Relaxed structures from a DFT study of these cases:
- a regular C-C bond with added 2 H near the interface of SiO2 on the polar faces of 4H-SiC (model 4)
- a regular C-C bond near the interface of SiO2 on the polar faces of 4H-SiC (model 4)

They can include metastable forms and reference structures, such as a clean host or a free molecule. Learned potentials proposed many of the starting structures, and made any amorphous part.

A periodic cell (C92H10O62Si118, net moment 2 μB), relaxed in r2SCAN:
282
Lattice="11.0972 0 0 -0.4268 11.089 0 -0.2095 -0.4619 25.8273" pbc="T T T"
C 8.885 4.118 0.643
C 10.212 9.213 0.551
C 1.645 0.391 0.707
C 9.737 1.121 0.716
C 6.712 1.915 0.683
C 0.762 3.327 0.708
C 7.177 9.96 0.688
C 4.181 10.664 0.739
C 3.768 2.573 0.826
C 5.92 4.714 0.807
C 2.946 5.532 0.775
C -0.045 6.277 0.758
C 8.044 7.03 0.787
C 5.071 7.735 0.824
C 2.183 8.559 0.76
Si 6.315 0.15 1.254
Si 0.351 1.606 1.34
Si 8.45 2.37 1.295
Si 10.593 4.567 1.339
Si 1.679 6.786 1.301
Si 9.768 7.519 1.305
Si 0.804 9.745 1.306
Si 8.92 10.457 1.257
Si 3.349 0.84 1.373
Si 2.479 3.815 1.353
Si 7.627 5.302 1.369
Si 4.644 6.005 1.359
Si 6.77 8.236 1.382
Si 5.445 3.054 1.512
Si 3.842 8.97 1.511
C 6.349 0.128 3.194
C 0.363 1.598 3.231
C 8.469 2.348 3.209
C 10.602 4.556 3.233
C 1.662 6.79 3.216
C 9.763 7.524 3.214
C 0.795 9.725 3.211
C 8.912 10.461 3.18
C 3.354 0.846 3.263
C 5.476 3.059 3.347
C 2.49 3.812 3.253
C 7.623 5.293 3.259
C 4.655 6.016 3.262
C 6.775 8.255 3.265
C 3.81 8.986 3.345
Si 9.749 1.103 3.837
Si -0.055 6.291 3.843
Si 10.183 9.238 3.846
Si 7.202 9.985 3.845
Si 1.641 0.363 3.863
Si 6.778 1.832 3.884
Si 3.758 2.573 3.909
Si 0.782 3.324 3.866
Si 8.902 4.061 3.869
Si 5.923 4.797 3.909
Si 2.931 5.541 3.862
Si 8.061 7.023 3.87
Si 5.085 7.742 3.912
Si 2.075 8.498 3.879
Si 4.229 10.727 3.893
C 9.749 1.102 5.737
C -0.061 6.284 5.736
C 10.181 9.243 5.739
C 7.2 9.983 5.745
C 1.644 0.367 5.753
C 6.776 1.836 5.775
C 3.772 2.578 5.784
C 0.783 3.32 5.752
C 8.901 4.056 5.757
C 5.921 4.798 5.784
C 2.928 5.543 5.75
C 8.053 7.019 5.758
C 5.073 7.753 5.784
C 2.07 8.504 5.76
C 4.223 10.725 5.776
Si 8.054 0.608 6.401
Si 5.066 1.354 6.418
Si 2.064 2.096 6.396
Si 10.176 2.823 6.39
Si 7.201 3.562 6.408
Si 4.205 4.307 6.394
Si 1.215 5.049 6.371
Si 9.331 5.782 6.381
Si 6.346 6.522 6.407
Si 3.355 7.268 6.387
Si 0.361 8.009 6.38
Si 8.476 8.748 6.381
Si 5.499 9.486 6.403
Si 2.506 10.231 6.389
Si 10.605 10.967 6.38
C -0.06 -0.114 8.275
C 8.051 0.607 8.3
C 5.064 1.352 8.319
C 2.066 2.109 8.286
C 10.172 2.822 8.293
C 7.199 3.561 8.306
C 4.205 4.303 8.278
C 1.213 5.05 8.255
C 9.323 5.78 8.273
C 6.332 6.519 8.292
C 3.354 7.27 8.272
C 0.36 8.011 8.274
C 8.473 8.745 8.277
C 5.498 9.485 8.303
C 2.509 10.235 8.28
Si 1.654 0.385 8.895
Si 9.751 1.097 8.935
Si 6.777 1.837 8.942
Si 3.774 2.589 8.924
Si 0.776 3.339 8.908
Si 8.906 4.06 8.931
Si 5.907 4.789 8.913
Si 2.922 5.538 8.876
Si -0.066 6.274 8.882
Si 8.038 7.013 8.892
Si 5.056 7.759 8.918
Si 2.077 8.506 8.888
Si 10.179 9.253 8.893
Si 7.208 9.975 8.934
Si 4.215 10.708 8.938
C 2.918 5.535 10.737
C 1.664 0.402 10.769
C 9.75 1.092 10.843
C 6.781 1.831 10.839
C 3.769 2.592 10.825
C 0.761 3.352 10.795
C 8.901 4.065 10.836
C 5.896 4.778 10.8
C -0.067 6.278 10.756
C 8.029 7.008 10.762
C 5.053 7.754 10.812
C 2.076 8.51 10.762
C 10.187 9.261 10.773
C 7.213 9.971 10.836
C 4.221 10.697 10.845
Si 1.647 6.774 11.347
Si 9.75 7.521 11.331
Si 3.376 0.864 11.438
Si 0.368 1.621 11.413
Si 5.48 3.046 11.447
Si 2.464 3.835 11.42
Si 7.592 5.284 11.423
Si 4.606 6.017 11.399
Si 6.772 8.245 11.431
Si 0.811 9.768 11.365
Si 6.364 0.103 11.487
Si 8.489 2.342 11.49
Si 10.596 4.596 11.492
Si 3.759 8.963 11.478
Si 8.917 10.447 11.512
C 9.729 7.537 13.148
C 1.647 6.794 13.185
C 0.854 9.849 13.208
C 0.376 1.644 13.271
C 2.336 3.942 13.278
C 7.522 5.263 13.308
C 4.57 5.993 13.271
C 6.777 8.228 13.324
C 6.388 0.08 13.393
C 3.506 0.909 13.384
C 8.516 2.347 13.411
C 5.437 2.913 13.391
C 3.748 8.915 13.445
C 10.556 4.656 13.501
C 8.935 10.419 13.541
H 3.089 3.236 13.728
C 4.252 2.12 13.834
Si 8.088 7.003 13.826
Si 1.695 0.455 13.887
Si 5.779 4.737 13.923
Si 2.851 5.583 13.88
Si -0.03 6.517 13.939
Si 5.093 7.667 13.927
Si 1.887 8.473 13.939
Si 10.351 9.131 13.938
Si 9.812 1.106 13.999
Si 6.836 1.802 14.031
Si 0.736 3.363 13.97
Si 8.821 4.121 14.028
Si 4.249 10.637 13.986
Si 7.169 9.91 14.075
C 0.366 8.048 15.164
O 8.432 6.963 15.436
O 1.477 0.472 15.522
O 5.615 4.877 15.549
O 2.797 5.52 15.514
O 5.38 7.485 15.544
O 10.048 1.207 15.636
O 0.82 3.064 15.609
O 4.28 10.528 15.623
O 6.996 1.888 15.657
O 8.577 4.336 15.66
O 6.821 9.842 15.713
Si 0.452 1.57 16.18
H 0.343 8.112 16.245
Si 8.446 5.736 16.5
Si 5.597 6.197 16.52
H 3.445 2.019 16.551
Si 5.494 10.163 16.635
H 3.468 1.303 16.734
Si 2.895 5.52 17.125
Si 6.761 1.829 17.253
O 7.033 6.013 17.302
O 9.776 5.742 17.407
O 4.298 6.295 17.49
O 6.219 0.354 17.567
O 5.626 2.908 17.622
O 1.437 6.101 17.558
O 0.554 1.49 17.766
O 4.942 9.151 17.798
O 3.23 4.119 17.873
O 8.063 1.955 18.226
Si -0.035 6.219 18.245
Si 4.503 3.45 18.646
O -0.361 7.779 18.575
O 10.507 10.403 19.145
Si 0.252 0.897 19.233
Si 4.594 9.619 19.326
O 3.931 -0.273 19.416
O 3.793 2.289 19.472
O 0.032 5.258 19.567
Si -0.016 8.968 19.618
O 5.381 4.35 19.696
O 10.144 1.8 19.847
Si 8.522 1.968 19.795
O 1.586 9.012 19.757
O 5.943 10.052 20.047
O 1.613 0.957 20.107
Si 3.232 0.972 20.167
O 2.252 6.476 20.239
O 4.034 8.376 20.211
O 7.918 3.384 20.36
Si 2.53 8.03 20.631
O 7.992 0.77 20.767
Si 6.443 3.897 20.849
Si 1.081 5.466 20.764
O 8.241 9.264 20.934
O 10.579 8.505 21.09
Si 7.077 10.36 21.108
O 1.806 4.16 21.4
O 5.818 2.599 21.58
O 3.676 1.066 21.736
O 8.587 6.747 21.724
Si 9.156 8.261 21.796
O 6.557 5.136 21.88
O 0.395 6.187 22.042
O 2.145 8.22 22.211
Si 4.585 2.157 22.503
O 6.575 10.085 22.627
Si 7.5 6.107 22.75
O 3.79 3.503 22.932
Si 2.45 4.371 22.893
Si 1.395 7.028 23.036
O 2.62 5.952 23.298
O 6.643 7.379 23.372
O 9.189 8.566 23.403
Si 6.256 8.945 23.739
O 5.211 1.542 23.875
O 8.247 5.18 23.894
O 4.648 9.034 23.949
O 7.657 2.553 24.046
O 2.973 -0.343 24.14
O 0.998 1.433 24.106
O 10.126 3.257 24.09
O 1.482 3.926 24.084
O -0.017 10.061 24.072
O 0.335 7.47 24.181
Si 10.376 8.682 24.513
Si 8.657 3.733 24.578
Si 1.476 0.005 24.677
Si 0.478 2.848 24.689
Si 6.273 2.277 24.855
Si 3.471 9.627 24.873
O 7.048 9.454 25.062
O 5.739 3.836 25.214
O 2.458 8.328 25.198
H 9.533 0.668 25.443
H 2.773 5.079 25.512
H -0.258 5.798 25.49
H 7.794 6.57 25.524
H 3.624 2.123 25.559
H 4.804 7.279 25.558

A periodic cell (C92H10O62Si118, charge -1, net moment 1 μB), relaxed in r2SCAN:
282
Lattice="11.0972 0 0 -0.4268 11.089 0 -0.2095 -0.4619 25.8273" pbc="T T T"
C 10.214 9.215 0.547
C 8.885 4.121 0.636
C 1.646 0.394 0.702
C 9.738 1.123 0.712
C 6.712 1.917 0.678
C 0.763 3.33 0.702
C 7.178 9.961 0.686
C 4.182 10.667 0.733
C 3.769 2.575 0.82
C 5.921 4.716 0.8
C 2.947 5.534 0.77
C -0.043 6.279 0.754
C 8.046 7.033 0.781
C 5.073 7.738 0.818
C 2.185 8.562 0.757
Si 6.316 0.152 1.254
Si 0.352 1.608 1.34
Si 8.45 2.372 1.293
Si 10.595 4.57 1.337
Si 1.681 6.789 1.3
Si 9.77 7.521 1.304
Si 0.806 9.748 1.306
Si 8.921 10.459 1.257
Si 3.35 0.843 1.372
Si 2.48 3.818 1.351
Si 7.628 5.305 1.366
Si 4.645 6.007 1.357
Si 6.772 8.238 1.382
Si 5.446 3.057 1.51
Si 3.843 8.973 1.509
C 6.351 0.131 3.19
C 0.366 1.601 3.227
C 8.472 2.351 3.204
C 2.492 3.815 3.248
C 10.605 4.559 3.228
C 1.665 6.794 3.212
C 9.767 7.528 3.209
C 0.798 9.729 3.207
C 8.914 10.464 3.177
C 3.357 0.85 3.259
C 5.478 3.062 3.341
C 7.626 5.297 3.253
C 4.658 6.021 3.256
C 6.778 8.258 3.26
C 3.812 8.991 3.34
Si 9.753 1.107 3.839
Si -0.051 6.294 3.843
Si 10.187 9.243 3.847
Si 7.203 9.989 3.846
Si 1.645 0.366 3.866
Si 6.78 1.836 3.885
Si 3.761 2.576 3.91
Si 0.786 3.327 3.868
Si 8.905 4.065 3.869
Si 5.926 4.801 3.908
Si 2.934 5.545 3.863
Si 8.065 7.027 3.869
Si 5.088 7.747 3.912
Si 2.078 8.503 3.881
Si 4.231 10.731 3.895
C 9.755 1.107 5.733
C 0.789 3.323 5.749
C 2.933 5.547 5.745
C -0.056 6.288 5.731
C 8.059 7.025 5.75
C 10.186 9.249 5.736
C 7.2 9.989 5.739
C 1.65 0.371 5.75
C 6.779 1.84 5.77
C 3.777 2.581 5.779
C 8.906 4.06 5.75
C 5.926 4.804 5.777
C 5.077 7.762 5.778
C 2.074 8.509 5.757
C 4.224 10.731 5.773
Si 11.04 -0.115 6.386
Si 8.058 0.613 6.401
Si 5.069 1.358 6.424
Si 2.07 2.099 6.404
Si 10.181 2.828 6.392
Si 7.206 3.567 6.409
Si 4.211 4.309 6.396
Si 1.221 5.052 6.373
Si 9.335 5.787 6.38
Si 6.35 6.53 6.403
Si 3.36 7.272 6.387
Si 0.365 8.013 6.381
Si 8.478 8.756 6.379
Si 5.499 9.496 6.41
Si 2.51 10.237 6.397
C -0.049 -0.107 8.277
C 8.058 0.614 8.29
C 5.068 1.356 8.317
C 2.076 2.11 8.287
C 10.178 2.827 8.287
C 7.205 3.567 8.297
C 4.214 4.305 8.272
C 1.221 5.051 8.252
C 9.329 5.786 8.266
C 6.339 6.534 8.275
C 3.36 7.275 8.264
C 0.364 8.014 8.269
C 8.474 8.757 8.265
C 5.495 9.501 8.309
C 2.513 10.24 8.285
Si 1.668 0.392 8.921
Si 9.756 1.102 8.937
Si 6.781 1.842 8.946
Si 3.785 2.589 8.943
Si 0.784 3.337 8.913
Si 8.91 4.065 8.932
Si 5.917 4.804 8.909
Si 2.935 5.539 8.875
Si -0.058 6.275 8.883
Si 8.043 7.024 8.886
Si 5.063 7.77 8.917
Si 2.083 8.508 8.889
Si 10.18 9.259 8.888
Si 7.208 9.988 8.938
Si 4.209 10.726 8.969
C 2.936 5.538 10.726
C 8.039 7.025 10.746
C 1.684 0.405 10.797
C 9.753 1.097 10.835
C 6.786 1.834 10.819
C 3.796 2.599 10.834
C 0.774 3.342 10.792
C 8.911 4.073 10.829
C 5.913 4.808 10.767
C -0.055 6.275 10.751
C 5.059 7.771 10.801
C 2.081 8.505 10.756
C 10.185 9.263 10.756
C 7.211 9.986 10.835
C 4.203 10.722 10.883
Si 1.663 6.764 11.345
Si 9.759 7.522 11.32
Si 0.808 9.758 11.35
Si 0.371 1.61 11.417
Si 2.495 3.828 11.413
Si 7.606 5.303 11.419
Si 4.628 6.026 11.385
Si 6.778 8.259 11.426
Si 6.354 0.126 11.496
Si 8.483 2.349 11.487
Si 5.519 3.087 11.49
Si 10.614 4.586 11.491
Si 3.761 8.97 11.479
Si 8.917 10.453 11.507
Si 3.382 0.915 11.563
C 9.752 7.521 13.133
C 2.313 3.966 13.221
C 1.675 6.756 13.181
C 0.796 9.752 13.178
C 0.368 1.598 13.275
C 5.72 3.123 13.265
C 7.602 5.348 13.294
C 4.612 6.011 13.254
C 6.786 8.251 13.317
C 6.353 0.113 13.4
C 8.539 2.349 13.395
C 3.746 8.892 13.429
C 3.347 0.767 13.53
C 10.591 4.626 13.496
C 8.929 10.415 13.532
Si 8.121 7.039 13.817
Si 1.588 0.309 13.889
Si 5.872 4.781 13.873
Si 2.912 5.541 13.861
Si -0.007 6.485 13.923
Si 5.102 7.673 13.914
Si 1.886 8.435 13.925
Si 10.332 9.089 13.934
Si 9.79 1.109 13.989
Si 6.812 1.883 13.976
Si 0.777 3.309 13.961
Si 8.839 4.133 14.004
Si 4.212 10.603 13.99
Si 7.155 9.939 14.061
H 3.19 2.772 14.488
C 3.617 1.793 14.683
H 4.663 2.025 14.826
C 0.367 8.015 15.159
O 8.451 7.006 15.437
O 1.309 0.321 15.529
O 5.684 4.916 15.514
O 2.825 5.494 15.499
O 5.374 7.511 15.543
O 9.972 1.232 15.638
H 3.24 1.394 15.621
O 7.001 1.906 15.627
O 0.835 2.996 15.603
O 8.599 4.362 15.642
O 4.281 10.437 15.629
O 6.847 9.84 15.709
Si 0.39 1.519 16.164
H 0.354 8.068 16.24
Si 8.461 5.76 16.477
Si 5.625 6.209 16.495
Si 5.514 10.127 16.623
Si 2.917 5.508 17.101
Si 6.748 1.816 17.206
O 7.057 6.041 17.3
O 9.792 5.75 17.395
O 6.23 0.334 17.54
O 1.464 6.104 17.548
O 4.325 6.264 17.479
O 5.56 2.851 17.563
O 0.54 1.466 17.754
O 4.979 9.13 17.817
O 3.212 4.101 17.86
O 8.022 1.972 18.225
Si -0.014 6.218 18.221
Si 4.489 3.428 18.612
O -0.34 7.774 18.574
Si 0.242 0.887 19.222
O 10.496 10.393 19.153
Si 4.603 9.62 19.324
O 3.929 -0.279 19.406
O 3.774 2.282 19.459
O 0.051 5.258 19.55
Si -0.014 8.961 19.617
O 5.394 4.316 19.653
O 10.133 1.797 19.828
Si 8.511 1.97 19.779
O 1.588 9.019 19.771
O 1.603 0.948 20.101
O 5.933 10.074 20.066
Si 3.223 0.963 20.155
O 2.265 6.481 20.243
O 4.04 8.384 20.222
O 7.925 3.385 20.368
Si 2.537 8.035 20.634
O 7.998 0.776 20.77
Si 6.441 3.893 20.827
Si 1.091 5.467 20.75
O 8.236 9.265 20.936
O 10.575 8.497 21.088
Si 7.08 10.369 21.113
O 1.811 4.161 21.392
O 5.813 2.602 21.57
O 3.672 1.065 21.726
O 8.582 6.746 21.719
Si 9.153 8.259 21.793
O 6.543 5.142 21.853
O 0.4 6.183 22.032
O 2.147 8.22 22.215
Si 4.582 2.155 22.492
O 6.584 10.092 22.635
Si 7.488 6.103 22.734
O 3.787 3.499 22.929
Si 2.449 4.369 22.887
Si 1.394 7.025 23.031
O 2.619 5.949 23.295
O 6.635 7.379 23.359
O 9.189 8.562 23.4
Si 6.256 8.946 23.737
O 5.211 1.542 23.866
O 8.232 5.173 23.878
O 4.647 9.04 23.942
O 7.656 2.548 24.041
O 2.972 -0.34 24.135
O 0.99 1.431 24.101
O 10.123 3.26 24.084
O 1.478 3.923 24.074
O -0.014 10.058 24.067
O 0.332 7.465 24.174
Si 10.376 8.68 24.511
Si 8.653 3.732 24.572
Si 1.474 0.006 24.675
Si 0.474 2.848 24.686
Si 6.271 2.276 24.851
Si 3.47 9.63 24.87
O 7.049 9.445 25.061
O 5.74 3.837 25.207
O 2.456 8.332 25.192
H 9.536 0.67 25.439
H 2.774 5.082 25.507
H -0.256 5.8 25.487
H 7.796 6.575 25.518
H 3.624 2.125 25.554
H 4.806 7.282 25.553

A periodic cell (C92H10O62Si118, charge +2), relaxed in r2SCAN:
282
Lattice="11.0972 0 0 -0.4268 11.089 0 -0.2095 -0.4619 25.8273" pbc="T T T"
C 8.881 4.117 0.642
C 10.209 9.21 0.551
C 1.643 0.389 0.71
C 9.735 1.118 0.718
C 6.708 1.912 0.685
C 0.759 3.326 0.709
C 7.174 9.957 0.687
C 4.177 10.661 0.744
C 3.765 2.57 0.83
C 5.917 4.711 0.808
C 2.943 5.53 0.778
C -0.047 6.275 0.763
C 8.042 7.027 0.789
C 5.067 7.732 0.829
C 2.179 8.557 0.764
Si 6.313 0.147 1.249
Si 0.349 1.604 1.337
Si 8.447 2.367 1.288
Si 2.475 3.813 1.349
Si 10.59 4.564 1.334
Si 1.677 6.785 1.298
Si 9.766 7.517 1.301
Si 0.8 9.743 1.302
Si 8.918 10.453 1.252
Si 3.346 0.836 1.371
Si 7.624 5.299 1.364
Si 4.641 6.002 1.356
Si 6.767 8.233 1.379
Si 5.442 3.051 1.511
Si 3.839 8.968 1.511
C 6.348 0.123 3.199
C 0.362 1.594 3.235
C 8.469 2.344 3.212
C 10.601 4.553 3.238
C 1.661 6.787 3.222
C 9.762 7.521 3.219
C 0.793 9.722 3.216
C 8.911 10.456 3.184
C 3.353 0.843 3.27
C 2.489 3.809 3.257
C 7.621 5.29 3.263
C 4.653 6.013 3.266
C 6.774 8.251 3.269
C 5.474 3.055 3.351
C 3.808 8.982 3.352
Si 9.749 1.098 3.83
Si -0.055 6.288 3.836
Si 10.183 9.235 3.841
Si 7.202 9.981 3.839
Si 1.641 0.358 3.858
Si 6.777 1.827 3.876
Si 3.757 2.57 3.905
Si 0.782 3.32 3.861
Si 8.9 4.058 3.861
Si 5.921 4.794 3.902
Si 2.93 5.539 3.857
Si 8.059 7.02 3.864
Si 5.084 7.738 3.908
Si 2.073 8.496 3.875
Si 4.228 10.723 3.889
C 9.751 1.094 5.743
C -0.061 6.281 5.744
C 1.645 0.36 5.762
C 6.776 1.83 5.777
C 3.772 2.574 5.792
C 0.786 3.314 5.761
C 8.899 4.052 5.76
C 5.919 4.795 5.788
C 2.927 5.541 5.758
C 8.053 7.016 5.767
C 5.074 7.749 5.793
C 2.069 8.501 5.771
C 10.183 9.239 5.751
C 7.201 9.979 5.752
C 4.221 10.721 5.785
Si 8.053 0.605 6.393
Si 5.067 1.351 6.412
Si 2.067 2.084 6.393
Si 10.174 2.817 6.374
Si 7.196 3.557 6.394
Si 4.205 4.303 6.389
Si 1.216 5.046 6.361
Si 9.331 5.779 6.371
Si 6.347 6.516 6.402
Si 3.356 7.267 6.382
Si 0.362 8.005 6.375
Si 8.478 8.745 6.376
Si 5.5 9.483 6.397
Si 2.507 10.227 6.388
Si 10.61 10.963 6.378
C -0.052 -0.12 8.297
C 8.052 0.605 8.305
C 5.065 1.35 8.326
C 2.071 2.089 8.302
C 10.169 2.815 8.282
C 7.19 3.554 8.301
C 4.203 4.301 8.288
C 1.214 5.045 8.263
C 9.326 5.776 8.282
C 6.337 6.511 8.304
C 3.355 7.272 8.283
C 0.364 8.006 8.293
C 8.48 8.742 8.291
C 5.5 9.483 8.309
C 2.512 10.228 8.3
Si 1.662 0.368 8.917
Si 9.752 1.094 8.92
Si 6.775 1.835 8.939
Si 3.78 2.584 8.923
Si 0.776 3.321 8.87
Si 8.893 4.047 8.895
Si 5.906 4.779 8.912
Si 2.925 5.541 8.862
Si -0.063 6.269 8.867
Si 8.043 7.01 8.884
Si 5.065 7.756 8.905
Si 2.08 8.505 8.886
Si 10.185 9.251 8.89
Si 7.207 9.975 8.922
Si 4.221 10.71 8.935
C 2.922 5.545 10.741
C 1.682 0.376 10.845
C 9.757 1.092 10.84
C 6.776 1.831 10.85
C 3.766 2.6 10.835
C 0.763 3.327 10.755
C 8.879 4.05 10.804
C 5.894 4.765 10.815
C -0.064 6.27 10.796
C 8.037 7.005 10.778
C 5.065 7.748 10.809
C 2.08 8.51 10.803
C 10.196 9.259 10.809
C 7.216 9.969 10.835
C 4.229 10.705 10.855
Si 1.674 6.774 11.335
Si 9.736 7.53 11.319
Si 0.373 1.611 11.41
Si 2.453 3.842 11.374
Si 10.573 4.524 11.38
Si 7.587 5.276 11.414
Si 4.621 6.012 11.398
Si 6.777 8.247 11.426
Si 3.796 8.97 11.448
Si 0.811 9.747 11.412
Si 6.373 0.106 11.487
Si 3.412 0.887 11.487
Si 8.485 2.331 11.476
Si 5.471 3.035 11.495
Si 8.903 10.463 11.486
C 2.299 3.971 13.222
C 9.758 7.541 13.207
C 0.395 1.662 13.267
C 7.533 5.271 13.302
C 4.583 5.988 13.274
C 1.638 6.797 13.261
C 6.797 8.229 13.321
C 6.401 0.087 13.396
C 3.551 0.927 13.421
C 8.546 2.34 13.402
C 5.482 2.93 13.434
C 10.515 4.574 13.368
C 3.803 8.909 13.414
C 0.893 9.922 13.356
H 3.022 3.249 13.549
Si -0.08 6.29 13.465
C 8.921 10.443 13.52
Si 1.779 0.599 13.923
Si 0.72 3.373 13.934
Si 5.802 4.729 13.939
Si 2.89 5.552 13.903
Si 8.066 6.991 13.853
Si 5.129 7.646 13.937
Si 2.048 8.482 13.853
Si 10.248 9.195 13.876
Si 9.844 1.12 14.006
Si 6.881 1.812 14.033
Si 8.796 4.105 14.009
Si 4.27 10.633 13.985
Si 7.157 9.913 14.085
C 4.349 2.09 14.199
H 3.688 2.724 14.789
C 0.674 9.103 14.913
H 4.834 1.597 15.051
O 8.446 6.979 15.441
O 2.841 5.476 15.516
O 5.403 7.474 15.547
O 1.652 0.761 15.555
O 10.126 1.164 15.632
O 0.708 3.198 15.583
O 8.625 4.354 15.631
O 5.647 4.88 15.557
O 4.285 10.467 15.614
O 7.079 1.883 15.656
H 0.852 9.828 15.7
O 6.83 9.818 15.71
Si 0.468 1.696 16.214
Si 8.482 5.741 16.506
Si 5.624 6.19 16.544
Si 5.502 10.128 16.651
Si 2.912 5.518 17.141
Si 6.769 1.819 17.253
O 7.069 6.004 17.304
O 9.837 5.763 17.353
O 6.244 0.334 17.537
O 5.548 2.838 17.525
O 1.461 6.149 17.502
O 4.318 6.288 17.495
O 0.558 1.587 17.788
O 3.224 4.101 17.849
O 4.948 9.13 17.809
O 8.035 1.987 18.248
Si 0 6.264 18.229
O -0.34 7.822 18.515
Si 4.499 3.415 18.619
O -0.57 10.431 19.09
Si 0.254 0.924 19.243
Si 4.593 9.616 19.343
O 3.928 -0.277 19.393
O 3.777 2.271 19.444
O 0.054 5.289 19.532
O 5.423 4.308 19.624
Si -0.011 8.993 19.594
O 10.137 1.81 19.849
Si 8.516 1.98 19.823
O 1.59 9.026 19.753
O 5.942 10.076 20.039
O 1.613 0.959 20.11
Si 3.233 0.959 20.166
O 2.251 6.49 20.223
O 4.034 8.38 20.227
O 7.932 3.4 20.383
Si 2.524 8.041 20.639
O 7.986 0.78 20.78
Si 6.443 3.902 20.84
Si 1.082 5.48 20.757
O 8.234 9.274 20.924
O 10.562 8.508 21.045
Si 7.072 10.366 21.116
O 1.796 4.169 21.387
O 5.805 2.608 21.562
O 3.688 1.056 21.725
O 8.577 6.75 21.708
Si 9.15 8.262 21.778
O 6.532 5.156 21.85
O 0.385 6.202 22.026
O 2.131 8.227 22.213
Si 4.582 2.157 22.498
O 6.564 10.085 22.629
Si 7.488 6.11 22.734
O 3.778 3.498 22.919
Si 2.441 4.37 22.886
Si 1.386 7.028 23.036
O 2.611 5.952 23.287
O 6.64 7.38 23.367
O 9.196 8.566 23.384
Si 6.252 8.942 23.74
O 5.209 1.543 23.869
O 8.229 5.174 23.877
O 7.654 2.548 24.046
O 4.645 9.03 23.956
O 2.974 -0.341 24.144
O 0.993 1.432 24.108
O 10.122 3.261 24.09
O 1.477 3.927 24.08
O -0.015 10.057 24.074
O 0.33 7.462 24.186
Si 10.372 8.678 24.505
Si 8.65 3.734 24.568
Si 1.474 0.004 24.676
Si 0.473 2.848 24.684
Si 6.269 2.274 24.852
Si 3.467 9.625 24.873
O 7.05 9.447 25.063
O 5.733 3.831 25.218
O 2.455 8.327 25.204
H 9.533 0.665 25.445
H 2.768 5.076 25.514
H -0.259 5.797 25.495
H 7.792 6.566 25.525
H 3.622 2.118 25.563
H 4.798 7.278 25.563
